Simulation summary

[r2SCAN+rVV10] freestanding (110)-oriented monoclinic Hf0.5Zr0.5O2 (P21/c) thin film with a thickness of 8 cation layers, ordering: alternating Hf/Zr planes, cell: 1×2, adsorbates: none (remark: not checked against measurements): surface stress along the cell's 5.27 Å edge (positive if tensile) = -2.59 N/m, surface stress perpendicular to the cell's 5.27 Å edge (positive if tensile) = 1.62 N/m, magnitude of the shear surface stress along the cell's 5.27 Å edge = 0.23 N/m